Computed values

At the r2SCAN+rVV10 level, As6K3P in No. 76 shows a formation enthalpy of -0.43 eV atom⁻¹. At the r2SCAN level, B3 magnesium selenide (temperature: 300) shows a κL along the highest-κ direction at 300 K (r2SCAN, BTE) of 26.88 W/m-K, an isotopically pure average lattice thermal conductivity at 300 K (r2SCAN, BTE) of 29.84 W/m-K, a four-phonon scattering rate of heat-carrying phonons normalized to their total rate at 300 K (Boltzmann equation, r2SCAN functional) of 15.8 %, a phonon mean free path at 50% cumulative lattice thermal conductivity at 300 K (BTE, r2SCAN) of 89.1 nm, a lattice thermal conductivity along the a axis at 300 K from the Boltzmann transport equation with r2SCAN of 26.88 W/m-K and a r2SCAN lattice thermal conductivity κL in the b direction at 300 K from the phonon Boltzmann equation of 26.88 W/m-K. According to r2SCAN, BeGa2GeN4 in Pc has a bulk modulus B of 202 GPa. According to Boltzmann equation in r2SCAN+rVV10, Be3Se2Te in No. 9 (temperature: 300) has a direction-averaged lattice contribution to the thermal conductivity at 300 K from Boltzmann transport theory at the r2SCAN level of 41.88 W/m-K, a minimum over directions of the lattice thermal conductivity (LTC) at 300 K using r²SCAN with a dispersion correction of 38.7 W/m-K, a lattice thermal conductivity anisotropy ratio κ_max/κ_min at 300 K (BTE, r2SCAN) of 1.15, a mean phonon Γ/ω at 300 K (r2SCAN BTE) of 0.24 % and a relative coherence contribution to the lattice thermal conductivity at 300 K (BTE, r2SCAN) of 0.36 %.